Sr2ScCrO6 in C2/m / r²SCAN+U / quadrupole coupling size (Sc): 5.06 MHz / highest NQR line (Sc): 1.07 MHz / field gradient Vzz (Cr): -7.47 ×10²¹ V/m² / field gradient's asymmetry (Cr): 0.86 / quadrupole coupling size (Cr): 27.1 MHz / highest NQR line (Cr): 15.1 MHz
Zn$_{5}$Cu$_{4}$Zr$_{2}$ in Fmmm, orthorhombic / r²SCAN / quadrupole coupling size (Cu): 11.3 MHz / highest NQR line (Cu): 5.85 MHz